Simulation summary

triclinic MgNb6O16 (No. 1), wavelength: 589
functional: HSE06 with independent particles, at 589 nm
HSE06 refractive index at 589 nm (for photon energies below the direct gap): 2.27
birefringence Δn at 589 nm from the HSE06 band structure (for a photon energy below the direct gap): 0.195

hexagonal ScGaO3 (No. 185), wavelength: 589
functional: HSE06 with independent particles, at 589 nm
HSE06 refractive index at 589 nm (for photon energies below the direct gap): 1.94
birefringence Δn at 589 nm from the HSE06 band structure (for a photon energy below the direct gap): 0.018

orthorhombic LiLuTi2O6 (No. 26), wavelength: 589
functional: HSE06 with independent particles, at 589 nm
HSE06 refractive index at 589 nm (for photon energies below the direct gap): 2.17
birefringence Δn at 589 nm from the HSE06 band structure (for a photon energy below the direct gap): 0.076

orthorhombic ZnSnO2 (No. 29), wavelength: 589
functional: HSE06 with independent particles, at 589 nm
HSE06 refractive index at 589 nm (for photon energies below the direct gap): 2.20
birefringence Δn at 589 nm from the HSE06 band structure (for a photon energy below the direct gap): 0.006